r2SCAN on HSE06 geometries run on quartz-type GeO2, N_O-H_i, charge +1, spin 1/2, about C1 symmetry, nucleus: O with 2 Ge at 1.73 to 1.75 Å, 2.77 Å from the atom with the most spin finished: quadrupole coupling eQVzz/h of ¹⁷O = -7.15 MHz, net spin on the atom (in its Voronoi cell) = 0.031 electrons
r2SCAN on HSE06 geometries run on monoclinic ZrO2 (P21/c, #14), Ga_Zr-Ta_Zr, charge -1, spin 1/2, about C1 symmetry, nucleus: O with 1 Ta at 2.02 Å and 2 Zr at 2.11 to 2.15 Å, 2.02 Å from the atom with the most spin finished: quadrupole coupling eQVzz/h of ¹⁷O = -1.36 MHz, net spin on the atom (in its Voronoi cell) = 0.023 electrons